compound; symmetry; system; functional; remark; result
isolated neutral Hf–Pb atom pair; -; lowest-energy electronic solution found, vs. two non-interacting atoms; scalar-relativistic LDA; "not checked against measurements; lacks spin-orbit coupling, which matters here"; "V(r = 2 Å) 1.732 eV; V(r = 2.2 Å) -1.565 eV; V(r = 2.4 Å) -2.833 eV"
dissociation of adsorbed AlH(CH3)2I into Al(CH3)2I* and H* on Al-terminated Al3Ti(110); -; -; rev-vdW-DF2; "this method puts whole depositions too far uphill; a bond is so stretched that an adsorbate may be little more than its pieces; an adsorbate has partly split"; reaction energy at infinite separation of the adsorbed species 0.10 eV
adlayer of PF3 on the Si-terminated (110) surface of Mo5Si3; -; 1.01 nm² surface supercell; harmonic free energies on optB88-vdW//rev-vdW-DF2; "not checked against measurements; rough, and ignores reactions"; "equilibrium coverage at 200 °C and 10 Pa PF3 0.0 per nm²; equilibrium coverage at 300 °C and 10 Pa PF3 0.0 per nm²; equilibrium coverage at 400 °C and 10 Pa PF3 0.0 per nm²"
α-quartz silica; -; nearest-neighbor P_Si–P_Si pair, charge +1, spin 1/2, about C1 symmetry, nucleus: O with 1 P at 1.56 Å and 1 Si at 1.65 Å, 1.56 Å from the atom with the most spin; PBEsol on HSE06 geometries; this charge is never the stable one; "isotropic ¹⁷O HFCC -31.3 MHz; anisotropic part b of the ¹⁷O hyperfine interaction (A∥ = a_iso + 2b) -7.68 MHz; ¹⁷O C_Q -7.33 MHz; atomic spin population (Voronoi partitioning) 0.045 electrons"
diamond cubic silicon; Fd-3m; nearest-neighbor Cr_i–B_Si pair, charge 0, spin 5/2, about C3v symmetry, nucleus: Cr with 1 B at 2.25 Å and 9 Si at 2.47 to 2.79 Å, part of the defect and with the most spin; DD-PBE0 on HSE06 geometries; -; atomic spin population (Voronoi partitioning) 3.538 electrons
HNMe2 adsorbed on bare anatase TiO2(101); -; molecular adsorption, coverage 0.86 nm⁻²; r2SCAN+rVV10; -; "net QTAIM charge of the adsorbate 0.12 e; adsorption-induced vacuum level shift -0.81 eV"
gas-phase ion-pair formation e⁻ + Si(OMe)3(OCH2CF3) → Si(OMe)3⁺ + OCH2CF3⁻ + e⁻; -; -; ωB97M-V//ωB97X-D3(BJ); not checked against measurements; minimum energy thermochemically required for the reaction at 0 K 8.97 eV
diffusion of subsurface N toward the Si-terminated ZrSi2(021) surface; -; axes c < a < b, 1.6 N atoms/nm², from its most stable site up to 2.58 Å deep to that on the surface; RPBE + harmonic transition-state theory on rescaled rev-vdW-DF2 geometries and vibrations; "not checked against measurements; a host atom moved far off its site"; "log10 of the rate coefficient in 1/s at 200 °C 10.1; log10 of the rate coefficient in 1/s at 300 °C 10.6; log10 of the rate coefficient in 1/s at 400 °C 10.9"
gaseous MgH2⁻; -; doublet, anion of: magnesium dihydride; ωB97X-D3(BJ); the ion is at best metastable; "harmonic vibrational frequency of mode 1 of 3 (ascending order) 534 cm⁻¹; harmonic vibrational frequency of mode 2 of 3 (ascending order) 1332 cm⁻¹; harmonic vibrational frequency of mode 3 of 3 (ascending order) 1344 cm⁻¹"
bond-breaking step NH3* → NH2* + hydrogen adatom on ruthenium (0001) with a preadsorbed NH density of 5.9 nm⁻²; -; 1.02 nm² surface supercell; rev-vdW-DF2; this method missed its lab check on clean surfaces' barriers; "energy barrier for the surface reaction from the adsorbed initial state 1.17 eV; TS energy shift, covered minus clean surface, gas-referenced 0.21 eV"
F-43m 3C-SiC with Al impurities filling 3.7% of the Si sites (N_Al = 1.8×10²¹ cm⁻³); -; neutral dopants in a periodic supercell, undoped r2SCAN lattice parameters, without SOC; TASK on r2SCAN geometries; not checked against measurements; rms hole–impurity matrix element times supercell volume at momentum transfer 0.83 Å⁻¹, 0.26 eV from the band edge 17 eV Å³
gas-phase reaction Ti(CH2SiMe3)Cl3 → TiCl3 + CH2SiMe3; -; -; CCSD(T)//PBE0-D3(BJ); -; bond-breaking enthalpy at 298 K 245.8 kJ/mol
a-In2O3; -; "O atom (bonded to 4 In; 3.67 Å from the defect) at an O vacancy (charge 0; the missing O was bonded to 3 In; nearest metals In at 1.7 Å, In at 2.0 Å, In at 2.6 Å, In at 3.8 Å and In at 3.8 Å)"; r²SCAN; "such values missed their lab check; a learned potential made the glass; it may ionize in a larger cell"; "oxygen-17 quadrupolar coupling C_Q -2.85 MHz; quadrupole asymmetry parameter η 0.79"
non-crystalline InGaZnO4 formed by cooling at 270 kelvin per picosecond; -; "O atom (neighbours Ga at 1.83 Å (which has 4 O), Ga at 1.86 Å (3 O), Zn at 1.97 Å (4 O); 3.02 Å from the defect) at an O vacancy (charge 0; the missing O was bonded to 1 In, 1 Ga and 1 Zn; nearest metals Zn at 1.3 Å, Ga at 2.0 Å, In at 2.4 Å, Ga at 3.2 Å and Ga at 3.5 Å)"; HSE06 on r2SCAN geometries; "such values missed their lab check; a learned potential made the glass"; "oxygen-17 quadrupolar coupling C_Q 3.77 MHz; quadrupole asymmetry parameter η 0.44"
Ir (iridium); Fm-3m; free-standing 0.67 nm thick (111) film, slab of 3 atomic layers, ordered F adlayer (7.8 atoms/nm²) on the top surface, 300 K, transport along [1-21]; PBEsol on rescaled r2SCAN geometries; not checked against measurements; "width-normalized ballistic conductance at ΔE_F = -0.2 eV 14.8 G₀/nm; width-normalized ballistic conductance at ΔE_F = -0.1 eV 14.7 G₀/nm; width-normalized ballistic conductance at ΔE_F = +0.1 eV 14.8 G₀/nm; width-normalized ballistic conductance at ΔE_F = +0.2 eV 14.9 G₀/nm"
H_i defect in amorphous In-Zn oxide, cation ratio In:Zn = 1:1; -; independent structural model 3 with 162 atoms; DD-PBE0; "a learned potential made the glass; not checked against measurements"; "energy below the CB edge at which the formation energies of the most stable +1 site and the most stable -1 site cross (hydride only for charge -1) -1.02 eV; energy separation E_C − E_T for the +1/-1 transition between the lowest-energy sites of the two charge states -0.80 eV"
O vacancy near the amorphous-Al2O3/bixbyite-In2O3(001) interface; -; mixed Al/In coordination (2 Al, 2 In), 0.1 Å inside a-Al2O3 from interface 1; TASK; "one site in one model; a nearby site is lower; a lower state of another sort isn't counted; includes a wider rearrangement of the stack; not converged with the cell's size; a lower structure may be missing; the same calculation in HSE06 missed its lab check"; position of the +2/0 defect level above the bixbyite In2O3 valence band maximum 2.28 eV
hydrolysis of the Si-Si bond in Si(OH)3-SiH3 (a cluster model of silicon) in aqueous solution; -; microsolvated by 2 additional waters, in pure water, associative channel; PBE0-D3(BJ)/SMD//B3LYP-D4; this method missed its lab check; "ΔG of the reactant complex vs. separated reactants (25 °C) 10.3 kJ/mol; Gibbs free energy at 25 °C of adduct intermediate Int1 referenced to the infinitely separated reactants 89.4 kJ/mol; relative Gibbs energy of the adduct INT2 (25 °C, separated reactants as zero) 67.4 kJ/mol; Gibbs energy of the third transition state relative to the separated reactants (Si-Si breaks, 25 °C) 94.1 kJ/mol; Gibbs free energy of the product complex relative to the separated reactants at 25 °C -85.0 kJ/mol"
amorphous In-Ga-Zn oxide (In:Ga:Zn = 3:1:1); -; "O atom (bonded to 3 In; 2.75 Å from the defect) at interstitial H (charge -1; as H on metal; nearest metals In at 1.8 Å, In at 2.2 Å, Ga at 2.6 Å, In at 2.8 Å and In at 3.4 Å)"; r²SCAN; "such values missed their lab check; a learned potential made the glass; usually not the lowest form at this charge; includes a lasting rearrangement of the glass"; "oxygen-17 quadrupolar coupling C_Q -2.36 MHz; quadrupole asymmetry parameter η 0.81"
2H-molybdenum diselenide; -; point defect As_i; r2SCAN+rVV10 with HSE06 band edges; "a lower state may be missing; a further charge may be stable"; lowest thermodynamically stable charge state -1 e
Li5 Sn2; R-3m; r2SCAN-relaxed structure; LAK + Boltzmann transport with a constant relaxation time; the same calculation in r2SCAN missed its lab check on Hall coefficients for a constant mean free path; "ordinary Hall coefficient for B ∥ a and ω_cτ ≪ 1 at 295 K (R_H < 0 for electrons) 3.98 ×10⁻¹⁰ m³/C; low-field ordinary Hall coeff. (295 K, B ∥ c, n-type negative) 3.19 ×10⁻¹⁰ m³/C; ordinary Hall effect (OHE) coefficient averaged over orientations at 295 K (weak field, negative for electrons) 3.72 ×10⁻¹⁰ m³/C"
In/Ta co-substituted Pca2₁ HfO2 (In on 3.12% of cation sites, Ta on 3.12% of cation sites); -; stress-free, one Hf30InTaO64 SQS, monodomain, 1 = long axis, 3 = polarization direction with fluorite as the nonpolar reference; HSE06; not checked against measurements; "e33 -1.33 C m⁻²; e31 -2.05 C m⁻²; e32 -1.43 C m⁻²; e15 -0.33 C m⁻²; e24 0.53 C m⁻²"
RbIn4; I4/mmm; r2SCAN structure; PBEsol; -; "ρλ along the a axis at constant λ 16.9 ×10⁻¹⁶ Ω m²; (ρ₀λ)_c, constant mean free path 38.0 ×10⁻¹⁶ Ω m²; ρλ (constant λ, from direction-averaged σ) 20.7 ×10⁻¹⁶ Ω m²"
tetragonal (P42/nmc) HfO2 with Ce on 6.25% of the cation sites; -; clamped to the polar phase's (001) plane at -2% biaxial strain, in its own lowest orientation, one quasi-random Hf30Ce2O64 cell; r2SCAN+rVV10; -; "volume/cation 33.16 Å3; mean of the two in-plane normal stresses (positive in tension) -3.2 GPa"